Computed values

compound; symmetry; functional; remark; result
trigonal SrMgCu2Ga2; P-3m1; r2SCAN meta-GGA; -; "shear modulus G 40.2 GPa; tensile modulus 99.5 GPa; Poisson's ratio σ 0.24; ρ 5.37 g/cc; modulus of hydrostatic compression 62.6 GPa; universal anisotropy factor AU 0.65"
LaYB12; P4/mmm; r2SCAN meta-GGA; -; "number of electrons in occupied 2p states per B atom 2.4; DOS-weighted average of E − EF over occupied B 2p states -6.04 eV"
monoclinic NiSc2NpO8; C2/m; r²SCAN+U; -; effective mass of electrons 1.10 mₑ
rhombohedral Y2RhIr3; R-3m; r2SCAN meta-GGA; metallic, and in good metals electrons carry most of the heat; "K/G 2.36; longitudinal sound velocity 4.86 km s⁻¹; shear sound velocity 2.53 km s⁻¹; vm 2.83 km s⁻¹; θD 323 K; minimal lattice thermal conductivity (k_min) 0.81 W m-1 K-1"